Calculated properties

When the aqueous conversion of [Zn(H2PO2)(H2O)5]⁺ (octahedral, singlet, ligand bound by 1 O) to [Zn(H2PO2)(H2O)4]⁺ (trigonal bipyramidal, singlet, ligand bound by 1 O) (balanced by liquid water; ligand, in any protonation state: hypophosphite) is calculated with PBE0-D3(BJ)/SMD//B3LYP-D4 with no outer waters (remark: not checked against measurements), the standard free energy change ΔG° at 25 °C is 5.3 kJ mol⁻¹.
We ran LC-ωPBE-D3(BJ)/SMD//B3LYP-D4 with no outer waters on the aqueous conversion of [Fe(C3H11N2)(OH)(H2O)4]³⁺ (octahedral, sextet, ligand bound by 1 amine N, protonated at amine N) to [Fe(C3H11N2)(OH)(H2O)3]³⁺ (trigonal bipyramidal, sextet, ligand bound by 1 amine N, protonated at amine N) (balanced by liquid water; ligand, in any protonation state: 1,3-diaminopropane) (remark: not checked against measurements) and found that its standard free energy change ΔG° at 25 °C is 19.9 kJ mol⁻¹.